Computed values

Task: estimate the r2SCAN result for O_i near the a-Al$_2$O$_3$/a-SiO$_2$ interface (at a depth of 2.7 Å in amorphous Al$_2$O$_3$ from interface 1, bonded to 1 Al + 1 Si for q = 0 and to 3 Al for q = -2) (remark: one site in one model; shallow levels aren't counted; includes a wider rearrangement of the stack; the defect moves or rebonds away from this site).
Answer: equilibrium trap charge state with E$_F$ at E$_v$ of a-Al$_2$O$_3$ 0.00 e and q(E$_F$ = E$_{CBM}$), a-Al$_2$O$_3$ -2 e